Calculated properties

[HSE06] monoclinic ZnBaH₂O₂At₂ [Cm, No. 8]: average distance from the Zn site to its 3 nearest neighbors = 2.191 Å